Simulation summary

Calculations on the (010) surface of ZrCoGe in Pnma (9.7 Å film) with optPBE-vdW yield a work function of 4.42 eV.
Calculations on the (100) surface of TiRh2 in Pnma (10.5 Å film) with DFT (LDA) yield a density of states within about 0.2 eV of the Fermi level of 0.797 states/eV per atom.
With MACE-MPA-0+D3(BJ) (machine-learned potential), we obtain for Sr4STe3 in Cmmm a volume of 33.8 Å³/atom.
With DFT (r2SCAN), we obtain for a Pb dopant on a Zn site in stannite Cu2ZnSnS4 (1 out of 4) a lattice constant a of 5.508 Å, a lattice constant c of 10.87 Å, a mean distance from the doped site to its 4 nearest neighbours of 2.758 Å and a change in volume per atom of 4.003 %.
With N12, we obtain for the vanadium carbide V4C3 in R-3m a theoretical band gap of 0.00 eV.
With hybrid DFT (HSE06), we obtain for intermetallic TiCoAl2 in R-3m a theoretical band gap of 0.00 eV.
Calculations on ferroelectric KH2PO4 with TASK yield a theoretical widest gap near the Fermi level of 8.801 eV and a theoretical gap between filled and empty levels of 8.801 eV. As measured, KH2PO4 (I-42d) has a band gap of 7.0 eV (298 K).
With DFT (r2SCAN), we obtain for the (1 0 0) surface plane of zirconium iridium platinum silicide Zr2IrPtSi2 in Pmn21 (t_film = 3.9 Å) a mean distance to the nearest neighbour of 2.497 Å, a distance between the film's outermost nuclei of 2.602 Å and a shortest distance between two atoms of 2.430 Å.
With hybrid DFT (HSE06), we obtain for N substituting for O (site 3 of 4) in TiSi3O8 in P3 (1 in 24) a theoretical widest gap near the Fermi level of 2.956 eV, a theoretical gap between filled and empty levels of 1.970 eV, a net spin moment of the cell of 1 μB and a largest spin moment on one atom of 0.586 μB.
Calculations on the (1 1 0) surface plane of magnesium zinc nitride Mg2ZnN2 in I4/mmm (t_film = 8.8 Å) with hybrid DFT (HSE06) yield a theoretical band gap of 1.82 eV.
With hybrid DFT (HSE06), we obtain for the strontium vanadium cobalt phosphide SrVCoP2 in I-4m2 a density of states within about 0.4 eV of the Fermi level of 0.271 states/eV per atom, a spin polarisation near the Fermi level of 15.43 % and a largest spin moment on one atom of 1.577 μB.
With DFT-PBEsol, we obtain for intermetallic PtPd2Au in C2/m (remark: doubtful: it relaxed to a cell whose proportions differ from the given one's by over 8%) a lowest optical phonon at the zone centre (negative if imaginary) of 51.50 cm⁻¹.
Calculations on the (1 1 0) surface plane of nickel germanide Ni5Ge in Cmme (t_film = 8.1 Å) with AM05 (remark: doubtful: it includes the strain energy of another functional's geometry) yield a surface energy of 2.23 J/m2.
Calculations on the copper gold bismuth telluride CuAuBi2Te6 in Cm with hybrid DFT (HSE06) yield a volume of 33.5 Å³/atom.
Calculations on a Pd dopant on a Rh site in intermetallic Y4Rh in I-42d (1 out of 6) with HISS (remark: doubtful) yield a density of states within about 0.4 eV of the Fermi level of 0.756 states/eV per atom and a largest spin moment on one atom of 0.091 μB.
With DFT (LDA), we obtain for a Re dopant on a vanadium site in alpha-Zn3V2O8 (1 out of 4) a net spin moment of the cell of 1.999 μB and a largest spin moment on one atom of 1.151 μB.